Computed values

With r2SCAN+rVV10, we obtain for the reaction Cu* + SMe2(g) → Cu(SMe2)* at a top Cu atom (originally bonded to 3 Cl) on (110)-oriented CuCl surface (surface unit cell of 1.60 nm²) (remark: not checked against measurements; the whole slab distorted, so it may not be the real surface) a ΔE_uptake of the ligand of -1.13 eV.

With HSE06-D3(BJ)//r2SCAN+rVV10, we obtain for the reaction Ga(hfac)* + Hhfac(g) → Ga(hfac)2* + H* (on O) at a top Ga atom (originally bonded to 3 O) on bare β-Ga2O3(010) (1.37 nm² cell) (remark: not checked against measurements; a state may be metastable; crowded by its periodic images; the surface is metastable, as it has a lower form) a ΔE_uptake of the ligand of -2.13 eV.

Calculations on the reaction Hf(CH3)2* + F* + Al(CH3)3(g) → Hf(CH3)3* + AlF(CH3)2(g) at a top Hf atom (originally bonded to 6 F) on (-111)-oriented HfF4 surface (surface unit cell of 1.78 nm²) with ωB97M-V//r2SCAN+rVV10 (remark: not checked against measurements) yield a ΔE_uptake of the ligand of 1.00 eV.

Calculations on the reaction Zr(CH3COO)3* + F* + CH3COOH(g) → Zr(CH3COO)4* + HF(g) at the added Zr atom (originally bonded to 6 F) on β-ZrF4(100) decorated with a single ZrF4 unit (surface unit cell of 1.54 nm²) with RPBE//r2SCAN+rVV10 (remark: not checked against measurements; a state may be metastable; crowded by its periodic images) yield a ΔE_uptake of the ligand of 0.80 eV.

Calculations on the reaction Li* + THF(g) → Li(THF)* at a top Li atom (originally bonded to 5 F) on (100)-oriented LiF surface (surface unit cell of 1.18 nm²) with ωB97M-V//r2SCAN+rVV10 (remark: not checked against measurements) yield a ΔE_uptake of the ligand of -0.54 eV.

With rev-vdW-DF2//r2SCAN+rVV10, we obtain for the reaction AlCl3(N2H4)* + N2H4(g) → AlCl3(N2H4)2* at a top Al atom (originally bonded to 3 O) on clean (0001)-oriented α-Al2O3 slab (surface unit cell of 1.37 nm²) (remark: not checked against measurements; a state may be metastable) a ΔE_uptake of the ligand of -2.10 eV.

Calculations on the reaction Hf(CNCH3)* + CNCH3(g) → Hf(CNCH3)2* at a top Hf atom (originally bonded to 4 O and 3 Cl) on chlorinated m-HfO2(-111) with 9.2 Cl/nm² (surface unit cell of 1.31 nm²) with RPBE//r2SCAN+rVV10 (remark: not checked against measurements; a state may be metastable; includes the strain of a crowded layer; may include a rearrangement of the surface) yield a ΔE_uptake of the ligand of 0.30 eV.

With ωB97M-V//r2SCAN+rVV10, we obtain for the reaction Hf(OCH3)* + F* + Si(CH3)3(OCH3)(g) → Hf(OCH3)2* + SiF(CH3)3(g) at a top Hf atom (originally bonded to 6 F; already out on the surface, 6.3 Å from its lattice site) on fluorinated (-111) surface of monoclinic HfO2 with 18.3 F atoms per nm² (1.31 nm² cell of a rebuilt version of the surface) (remark: not checked against measurements; includes a rearrangement of the surface; the surface has many rebuilt forms, and lower ones may exist; the surface is metastable, as it has a lower form) a ΔE_uptake of the ligand of -0.38 eV.

Calculations on the reaction SnH2* + F* + H2(g) → SnH3* + HF(g) at a top Sn atom (originally bonded to 6 F) on (001)-oriented SnF4 surface (surface unit cell of 1.65 nm²) with ωB97M-V//r2SCAN+rVV10 (remark: not checked against measurements; a state may be metastable) yield a ΔE_uptake of the ligand of 1.18 eV.

Calculations on the reaction Y(OCH3)* + F* + CH3OH(g) → Y(OCH3)2* + HF(g) at a top Y atom (originally bonded to 3 O and 3 F) on Y2O3(111) (bixbyite, Ia-3, fluorinated surface, 3.1 F/nm²) (surface unit cell of 1.94 nm²) with r2SCAN+rVV10 (remark: not checked against measurements) yield a ΔE_uptake of the ligand of 0.57 eV.

Calculations on the reaction La(OH)* + F* + H2O(g) → La(OH)2* + HF(g) at a top La atom (originally bonded to 9 F) on (0001)-oriented LaF3 surface (surface unit cell of 1.33 nm²) with ωB97M-V//r2SCAN+rVV10 (remark: not checked against measurements) yield a ΔE_uptake of the ligand of 0.57 eV.

Calculations on the reaction Ga(C2H5)* + F* + Zn(C2H5)2(g) → Ga(C2H5)2* + ZnF(C2H5)(g) at a top Ga atom (originally bonded to 5 F) on amorphous GaF3 (surface unit cell of 1.39 nm²) with HSE06-D3(BJ)//r2SCAN+rVV10 (remark: not checked against measurements; a state may be metastable; one site of one small amorphous model) yield a ΔE_uptake of the ligand of 0.59 eV.